Calculated properties

At the HISS level, V_O near the SiO2/Si0.75Ge0.25(001) interface, Si0.75Ge0.25 strained to Si (2.0 Å into the amorphous SiO2 from interface 1, total charge 0, reaction: Si-Si + NH3 → Si-NH2 + H-Si) (remark: one path at one site in one model; an end point may not be fully relaxed; more than one step, with one saddle converged; not checked against measurements) shows an E_TS relative to neutral site + NH3(g) of 0.96 eV.